We ran HSE06 ΔSCF on r2SCAN+rVV10 geometries on a surface Al atom (bonded to 3 N, and to N of the adsorbate; 0.1 Å above the adsorbate-free surface's top heavy atom; one of 2 alike) beside intact adsorbed Hf(NEtMe)4 on bare AlN(10-10) (coverage 0.59 per nm²) (remark: its lab check passed, but had no case like this; partly dissociated, with a bond stretched by over 18%; at best metastable, as a reacted form is lower) and found that its Al 2p3/2 binding energy shift relative to the substrate peak is -0.17 eV.